GaBNP (R3m, no. 160), in the AlBNP lattice / PBE+D3(BJ) (remark: doubtful) / static dielectric constant κ: 10.1
rubidium hexafluoroplatinate(IV) (P-3m1, no. 164), strained +0.75% in shear between [11-20] and [1-100] / r2SCAN / static dielectric constant κ: 5.5
SnGe2SiO8 (Pmmm, no. 47), (001) biaxial strain, ε = -0.75% / PBE / static dielectric constant κ: 16.1
zirconium nitride fluoride (F-43m, no. 216), +1% [001] uniaxial strain / PBEsol / static dielectric constant κ: 36.2
AlGaSc2N4 (P4/mmm, no. 123) / PBEsol (remark: doubtful) / static dielectric constant κ: 92.4
Li4NH (I41/a) / r2SCAN / static dielectric constant κ: 10.9
SiGeO4 (Pmn21) / PBE / static dielectric constant κ: 13.5
t-zirconia, +2% [110] uniaxial strain / PBEsol / static dielectric constant κ: 65.4; vs lab value: unstrained ZrO2 (tetragonal, P42/nmc): static permittivity 26 (ceramic, 298 K, at 100 kHz)